{"compound": "NbMoS3Se", "system": "sheet", "method": "PBEsol", "remark": "doubtful", "WF [eV]": 6.0}
{"compound": "Al2GaO6Sc", "space_group": "No. 146", "method": "MACE-MPA-0 (machine-learned potential)", "volume [Å³/atom]": 10}
{"compound": "NiZr", "space_group": "No. 221", "method": "PBE", "density [g/cm³]": 7.551, "mean nearest-neighbour distance [angstrom]": 2.777, "a [angstrom]": 3.207, "average Ni-site bond length (8 nearest neighbors) [angstrom]": 2.777}
{"compound": "NbWTa2S3Te3Se2", "space_group": "P3m1", "system": "-3% biaxial strain in the (0001) plane", "method": "LDA", "average DOS within approximately ±0.4 eV of the Fermi level [states/eV per atom]": 0.688}
{"compound": "Hf2N5Nb2Zr", "space_group": "No. 160", "system": "+3.6% uniaxial strain along [11-20]", "method": "PBEsol", "average DOS within approximately ±0.2 eV of the Fermi level [states/eV per atom]": 0.340, "strain-induced change in total energy [meV atom⁻¹]": 14.34, "uniaxial stress σ (positive in tension) [GPa]": 11.51}
{"compound": "AlGaN2", "space_group": "No. 156", "method": "r²SCAN", "volume [Å³/atom]": 11}
{"compound": "Zr", "space_group": "No. 225", "method": "AM05", "remark": "doubtful: it includes the strain energy of another functional's geometry", "ΔE vs. BCC [meV atom⁻¹]": -24.57}
{"compound": "H6LaLu", "space_group": "No. 166", "method": "LDA", "remark": "doubtful", "average DOS within approximately ±0.2 eV of the Fermi level [states/eV per atom]": 0.049}
{"compound": "alpha-quartz GeO2", "space_group": "No. 152", "system": "+1.5% uniaxial strain along [11-20], other dimensions held", "method": "MACE-MPA-0 (machine-learned potential)", "strain-induced change in total energy [meV atom⁻¹]": 0.621, "uniaxial stress σ (positive in tension) [GPa]": 0.931}
{"compound": "HfZrN", "space_group": "Pm", "system": "-0.75% biaxial strain in the (001) plane", "method": "PBEsol", "average DOS within approximately ±0.4 eV of the Fermi level [states/eV per atom]": 0.472, "strain-induced change in total energy [meV atom⁻¹]": 1.268, "average in-plane normal stress (+ tensile, − compressive) [GPa]": -1.942}
{"compound": "InO3Y", "space_group": "No. 155", "system": "on the lattice of YScO3", "method": "PBEsol", "mean nearest-neighbour distance [angstrom]": 2.139, "average In-site bond length (6 nearest neighbors) [angstrom]": 2.176}
{"compound": "KLuS2", "space_group": "R-3m", "method": "PBEsol", "min. optical phonon freq. at Γ (imag. as negative) [cm^-1]": 99.75, "direction-averaged optical dielectric constant": 5.151, "isotropically averaged refractive index n(λ → ∞)": 2.269, "signed birefringence (n_ε − n_ω)": -0.316}